Calculated properties

| Crystal | Symmetry | System | Functional | Remark | Result |
|---|---|---|---|---|---|
| rock-salt SnSe | - | uniaxial strain ∥ [111]: -4.5%, transverse dimensions constant | Hartree-Fock+SOC | - | energy relative to the unstrained structure 42.53 meV/atom; longitudinal stress in uniaxial tension (+) or compression (−) -6.003 GPa |
| Sr₃Bi₂Se₆ | R3̄m | uniaxial strain ∥ [11̄00]: -1% | r²SCAN+D3(BJ)-ATM | - | energy relative to the unstrained structure 0.577 meV/atom; longitudinal stress in uniaxial tension (+) or compression (−) -0.620 GPa |
| KSrRhF₆ | P312 | (112̄0)-plane biaxial strain: +1.5% | LDA | - | energy relative to the unstrained structure 1.243 meV/atom; mean in-plane stress (negative in compression) 0.830 GPa |
| NaCl-type BaO | - | uniaxial strain ∥ [001]: +1.6% | GGA-PBEsol | - | energy relative to the unstrained structure 1.680 meV/atom; longitudinal stress in uniaxial tension (+) or compression (−) 1.582 GPa |
| GeSi₃ | P3m1 | (0001)-plane biaxial strain: +1.2% | GFN1-xTB (tight binding) | - | energy relative to the unstrained structure 3.421 meV/atom; mean in-plane stress (negative in compression) 1.998 GPa |
| MgBe₂SeS₂ | Cc | uniaxial strain ∥ [001]: +2.4%, transverse dimensions constant | SG4 | - | energy relative to the unstrained structure 3.786 meV/atom; longitudinal stress in uniaxial tension (+) or compression (−) 2.907 GPa |
| Ir₄P₄Te₃S | R3 | (0001)-plane biaxial strain: -3% | r²SCAN+D3(BJ) | - | energy relative to the unstrained structure 33.41 meV/atom; mean in-plane stress (negative in compression) -10.62 GPa |
| In₄AlAs₄Sb | R3m | +2.25% shear deformation between [11̄00] and [112̄0] | N12 | - | energy relative to the unstrained structure 1.388 meV/atom; shear stress τ 0.711 GPa |
| MgHg₃S₂Te₂ | Pm | (001)-plane biaxial strain: -0.8% | SevenNet-l3i5 (machine-learned potential) | - | energy relative to the unstrained structure 0.674 meV/atom; mean in-plane stress (negative in compression) -0.435 GPa |
| Fr₂AgAsCl₆ | Fm3̄m | (001)-plane biaxial strain: -2.4% | PET-MAD-S 1.6+D3(BJ) (machine-learned potential) | - | energy relative to the unstrained structure 8.637 meV/atom; mean in-plane stress (negative in compression) -2.180 GPa |
| SrPdAuSi₂ | I4̄m2 | uniaxial strain ∥ [110]: +1.2% | HSE | doubtful: the k-mesh, or the interpolation on it, may be too coarse | energy relative to the unstrained structure 0.830 meV/atom; longitudinal stress in uniaxial tension (+) or compression (−) 1.185 GPa |
| Sb₂S₂Se | R3̄m | (0001)-plane biaxial strain: -0.75% | rVV10 | doubtful | energy relative to the unstrained structure 0.873 meV/atom |
| Li2GeSe2Te | Imm2 | -1.5% biaxial strain in the (001) plane | AM05 | - | energy relative to the unstrained structure 1.518 meV/atom; mean in-plane stress (negative in compression) -0.608 GPa |
| CaLaRu₂Sn₂ | P4mm | +4.5% equibiaxial strain in (001), other strain components zero | MACE-MPA-0 (machine-learned potential) | - | energy relative to the unstrained structure 46.60 meV/atom; mean in-plane stress (negative in compression) 6.085 GPa |
| GaAl2P2As | I-4m2 | +3% uniaxial strain along [110] | GGA-PBEsol | - | energy relative to the unstrained structure 4.978 meV/atom; longitudinal stress in uniaxial tension (+) or compression (−) 2.636 GPa |
| Mg₂Zn₃CdS₂Se₄ | P1 | (100)-plane biaxial strain: -1.5% | GGA-PBEsol | - | energy relative to the unstrained structure 3.501 meV/atom; mean in-plane stress (negative in compression) -1.620 GPa |